DFT results

Compound; Method; Remark; Reaction energy (each species adsorbed separately) [eV]
the reaction CCCCC* → CCCC* + C* on Ni/Si-terminated NiSi(111); RPBE//rev-vdW-DF2; "not checked against measurements; the surface itself rearranges"; 0.01
dissociation of adsorbed CH3NH2 into adsorbed CH2NH2 and H on Ru(10-15); rev-vdW-DF2; not checked against measurements; -0.44
F atom transfer from adsorbed SiF3I to the Si-terminated C54-TiSi2(111) surface, leaving SiF2I*; RPBE//rev-vdW-DF2; not checked against measurements; -0.18
the reaction AlH2Br* → AlHBr* + H* on Al-terminated γ-TiAl(110); r²SCAN+rVV10//rev-vdW-DF2; "this method puts whole depositions too far uphill; a bond is so stretched that an adsorbate may be little more than its pieces; the slab's lower magnetic state isn't used"; -0.32